| Formula | Symmetry | System | Theory | Remark | Result |
|---|---|---|---|---|---|
| (101)-oriented alpha-cristobalite SiO$_{2}$ with 4.9 Q3 Si-OH surface sites per nm² | - | band of the Hf-Cl stretch of Cl bonded to Hf (mixed with the motion of the slab's own bonds; 3 modes per cell) at the reacting site after the step Al-O-H* + HfCl4 → Al-O-HfCl3* + HCl (earlier: AlMe3 monomer binds at O-H and loses Me as CH4, then H2O replaces the grafted group's Me with OH, releasing CH4 (twice)), 1.6 nm² cell | rev-vdW-DF2 | such values missed their lab check in r2SCAN+rVV10; the product may have lower forms; less sure, as it couples to atoms that were held | intensity-weighted average harmonic wavenumber 352 cm-1 |
| monoclinic gallium oxide | - | Li substituting for Ga adjacent to C substituting for O, charge +1, spin 1/2, on the Ga site with 6 O at a mean 2.00 Å and the O site with 4 Ga at a mean 2.01 Å, about Cs symmetry, nucleus: C with 2 O at 1.39 Å, 1 Ga at 2.01 Å and 1 Li at 2.11 Å, part of the defect and with the most spin | DD-PBE0 on HSE06 geometries | this charge is never the stable one | isotropic ¹³C hyperfine coupling constant 155 MHz; b(¹³C) (where A∥ = a + 2b) 69.4 MHz; atomic spin population (Voronoi partitioning) 0.605 electrons |
| the gas-phase protolysis MoOF4 + CH3CH(CH3)OH → MoO(CH3CH(CH3)O)F3 + HF | - | - | PBE0-D3(BJ)//ωB97X-D3(BJ) | the same calculation in ωB97M-V missed its lab check on activation energies | ΔH‡ (298 K, singlet path, vs. separated reactants) -2.6 kJ/mol |
| corundum (alumina) | - | Cu interstitial adjacent to Ca substituting for Al, charge +1, spin 1/2, about C1 symmetry, nucleus: Cu with 6 O at 1.86 to 2.03 Å and 2 Al at 2.23 to 2.27 Å, part of the defect and with the most spin | HSE06 | transition-metal guests' couplings missed their lab check; much of the isotropic part may be the PAW potential's error; the orbital term is left out, and may be large | copper-63 isotropic hyperfine parameter -200 MHz |
| an O vacancy with added S near the interface of amorphous Al2O3 on amorphous SiO2 | - | 0.6 Å into the amorphous Al2O3 from interface 1 | TASK | one site in one model; a metastable level in HSE06; the glass itself may hold the carrier; includes a wider rearrangement of the stack; its depth differs with its charge; the same calculation in HSE06 missed its lab check | (+2/+1) charge transition level above the VBM of amorphous Al$_{2}$O$_{3}$ 0.09 eV |
| reaction Mo(PhMe)2* → Mo(cyclo[C(CH2)CHCHCHCHCH])(PhMe)* + H* on Mo(110) precovered with 9.1 NH per nm² | - | 1.75 nm² cell | RPBE//rev-vdW-DF2 | the layer has a lower arrangement that the search missed; the barrier may be too high, as the path starts above the reactants' lowest state; the layer rearranges into a higher form than its reference, and a lower one may exist | TS energy shift, covered minus clean surface, gas-referenced 2.19 eV |
| wurtzite ZnO | P63mc | interstitial Mg, charge +2, no free-carrier scattering, averaged over directions | HSE06 (partly with r2SCAN force constants) + T-matrix and Boltzmann transport | the same calculation in r2SCAN missed its lab check on dopants that give free carriers; the defect's scattering is probably a little low; rough, as an atom is too loosely held to be harmonic | k$_{L}$ (300 K, defect conc. 1e17 cm⁻³) 54.1 W/(m·K); k$_{L}$ (300 K, defect conc. 1e18 cm⁻³) 53.3 W/(m·K); κ$_{L}$ at 300 K with 1 × 10¹⁹ defects/cm³ 48.4 W/(m·K); lattice thermal conductivity (LTC) with 1 × 10^20 defects/cm^3 at T = 300 K 29.5 W/(m·K); lattice part of the thermal conductivity at 300 K with 1 × 10²¹ defects per cm³ 8.32 W/(m·K) |
| wurtzite-phase Al$_{0.67}$Sc$_{0.33}$N(0001) layer between two molybdenum (110) contacts held at the same potential | - | 8 cation planes thick, ordered alloy with zigzag chains of the rarer cation, bcc Mo strained to fit the film, single domain, with 1/3 F added for each outermost cation at its top interface, polarized toward the top interface | PBEsol with a finer k-mesh on r2SCAN+rVV10 geometries | the same calculation in HSE06 missed its lab check | electron injection barrier at the electrode from which the polarization points away 0.78 eV; n-type Schottky barrier with polarisation pointing towards the interface 1.11 eV; p-type SBH (polarization away from the interface) 2.05 eV; Φ$_{p}$ (P pointing toward the interface) 1.73 eV |
| Ru | P63/mmc | ordered alloy with Mo on 1 of 16 Ru sites, neutral Ru15Mo cell of symmetry P-6m2, in tension along [0001], other stresses relaxed | RPBE | not checked against measurements; earlier instabilities weren't tested; the pure host has one before its peak | theoretical tensile strength, taken at the first true-stress peak 39.2 GPa; ε$_{eng}$ at peak tensile stress 11.2 % |
| amorphous Ga-Zn-O with Ga:Zn = 1:1 | - | Ga atom (bonded to 5 O; 2.95 Å from the defect) at an O vacancy with one H 4.0 Å away (charge -1; as H on metal; the missing O was bonded to 2 Ga and 2 Zn; the metals nearest to the vacant site are Ga at 1.3 Å, Zn at 1.8 Å, Zn at 2.1 Å, Zn at 3.2 Å and Zn at 3.4 Å) | LAK on r2SCAN geometries | such values missed their lab check; a learned potential made the glass; metals trap two of the electrons | C_Q (e²qQ/h) of ⁷¹Ga 21.1 MHz |
| N_O near the a-HfO$_{2}$/a-In$_{3}$GaZn$_{2}$O$_{8}$ interface | - | 6.4 Å into the amorphous In3GaZn2O8 from interface 1, at a site bonded to 1 Ga + 2 In + 1 Zn | HSE06 | one site in one model; a metastable level; the glass itself may hold the carrier; includes a wider rearrangement of the stack; this method missed its lab check | (+2/0) charge transition level above the VBM of amorphous In$_{3}$GaZn$_{2}$O$_{8}$ 1.94 eV; (+1/0) charge transition level above the VBM of amorphous In$_{3}$GaZn$_{2}$O$_{8}$ 1.46 eV; (+1/0) charge transition level below the CBM of amorphous In$_{3}$GaZn$_{2}$O$_{8}$ 0.80 eV; (+1/0) charge transition level above the VBM of amorphous HfO$_{2}$ 1.62 eV; (+1/0) charge transition level below the CBM of amorphous HfO$_{2}$ 3.93 eV |
| cubic ordered Ga$_{0.875}$Al$_{0.125}$As | F-43m | Y substituting for Ga, an ordered alloy, on the 24g site with 4 As neighbours at a mean 2.46 Å | HSE06 | - | sole stable charge state 0.00 e |
| amorphous In-Ga-Zn-O (In:Ga:Zn = 2:3:1) | - | O atom (bonded to 1 In and 2 Ga; 3.07 Å from the defect) at interstitial H (charge +1; as a hydroxyl; nearest metals Ga at 2.5 Å, In at 2.7 Å, In at 2.9 Å, Zn at 3.1 Å and Ga at 3.1 Å) | r²SCAN | not checked against measurements; a learned potential made the glass; without the cell's charged background, about 0.2 eV higher per unit of positive charge; with the core hole its sign may differ | ΔE$_{B}$(O 1s, initial state) with respect to the pristine-film O average 0.26 eV; O 1s binding energy shift without final-state effects, relative to the same atom in the absence of the defect -0.01 eV |
| hexagonal MoC (molybdenum monocarbide) | P-6m2 | diffusion of interstitial Ta | r²SCAN | - | Bader charge on Ta at the saddle point 1.31 e; Ta magnetic moment at the saddle point 0 μB; transition-state relaxation volume 26.3 Å^3; shortest Ta-C interatomic distance at the saddle point 1.90 Å; shortest Ta-Mo interatomic distance at the saddle point 2.24 Å |
| monoclinic HfO2 | P21/c | La on Hf's site next to interstitial Cu, net spin 0 μB at charge +2 and 1 μB at charge +1, in a metastable form at charge +1 | HSE06 | - | configuration-coordinate difference ΔQ between the q = +2 and q = +1 equilibrium geometries 2.05 amu^½ Å; largest shift in atomic position between the relaxed +2 and +1 charge states 0.11 Å |
| amorphous In-Ga-O with In:Ga = 2:1 | - | In atom (neighbours O at 2.05, 2.08, 2.16, 2.27 and 2.29 Å; nearest metal Ga at 3.00 Å), defect-free, quenched sample 8 | r²SCAN | not checked against measurements; a learned potential made the glass | ΔE$_{B}$(In 1s, initial state) with respect to the pristine-film In average 0.36 eV |
| N$_{2}$O* dissociation to N$_{2}$* + O* at the (111) surface of platinum | - | - | optB88-vdW//rev-vdW-DF2 | the same calculation in rev-vdW-DF2 missed its lab check | barrier height from the adsorbed reactant to the transition state 0.39 eV; transition-state energy relative to the gas-phase reactant 0.17 eV |
| amorphous In-Ga-Zn-O (In:Ga:Zn = 5:1:3) | - | nearest metal to an H on metal at interstitial H (charge -1) | LAK ΔSCF on r2SCAN geometries | not checked against measurements; a learned potential made the glass; without the cell's charged background, about 0.2 eV higher per unit of positive charge; some sites include a lasting rearrangement of the glass; most sites probably have a lower form | minimum Zn 2p core-level binding-energy shift over 11 Zn sites (relative to the Zn mean in the defect-free film) -0.33 eV; Zn 2p BE shift vs. the defect-free film's Zn mean (highest of 11 sites occupied by Zn) 0.16 eV; average Zn 2p binding energy of the 4 sites bonded to 3 O and 1 H minus the average for Zn in the defect-free film -0.06 eV; average Zn 2p binding energy of the 7 sites bonded to 4 O and 1 H minus the average for Zn in the defect-free film -0.07 eV |
| (111)A-oriented GaAs with a clean 2×2 surface | - | reaction As4(g) → As4* (adsorption of a growth species), 1.66 nm² cell | HSE06-D3(BJ)//r2SCAN+rVV10 | not checked against measurements | adsorbate binding energy E$_{b}$ (negative if bound) -0.99 eV |
| RuSi | Pm-3m | dissolved Ta, rich limits set by the pure elements or spontaneous vacancies, ignoring other compounds | RPBE on r2SCAN geometries | not checked against measurements; this route is in doubt | equilibrium activation energy for diffusion by the interstitial mechanism, relative to its most stable site (Ru-rich limit) 8.44 eV; equilibrium activation energy for diffusion by the interstitial mechanism, relative to its most stable site (Si-rich limit) 8.28 eV |
| SiHCl$_{3}$* → SiHCl$_{2}$* + Cl* on the Si-terminated tetragonal MoSi$_{2}$(112) surface with 1.8 C$_{6}$H$_{6}$/nm² preadsorbed | - | 1.65 nm² cell | RPBE//rev-vdW-DF2 | a lower path may have been missed; the saddle is mainly another motion than the bond's breaking | transition-state energy relative to the gas-phase reactant 0.93 eV |
| bare Ir(111) | - | ordered monolayer of the thiol C11H22S (R-SH → RS* + ½ H2, R = undec-10-enyl), 4.49 molecules per nm², 2 per cell | optB88-vdW on rev-vdW-DF2 geometries | this kind of calculation missed its lab check; such changes were mostly too negative; noisy by about 0.05 eV | change in work function after coating (Δφ) -1.75 eV |
| rutile cell of 16 TiO$_{2}$ formula units in which 1 Sc and 1 P occupy Ti sites | - | lowest arrangement found, stress-free, space group Fmmm, the ideal rutile cell's axes a ≤ b | LDA | the same calculation in r2SCAN+rVV10 missed its lab check; functionals disagree on whether it's polar; undoped rutile TiO2 comes out much too soft | soft-mode frequency (E ∥ a) 44 cm-1; polar soft-mode frequency ω$_{SM}$ along b 44 cm-1; frequency of the c-polarised soft phonon 48 cm-1; soft-mode fraction of the ionic dielectric tensor component ε$_{ion}$,aa 0.49; proportion of the ionic dielectric response along b arising from the soft phonon 0.49; soft-mode share of the c-axis lattice permittivity 0.61 |
| hydroxylated monoclinic ZrO2(-111), with 4.5 bridging OH per nm² | - | surface Zr atom (bonded to 7 O, and to O of the adsorbate; 1.7 Å below the adsorbate-free surface's top heavy atom) beside adsorbed atomic O, coverage 0.75 per nm² | HSE06 ΔSCF on r2SCAN+rVV10 geometries | its lab check passed, but had no case like this; a bond of the surface opens; less sure for a transition metal in a compound | Zr 3d5/2 core-level shift with respect to the substrate line 0.19 eV |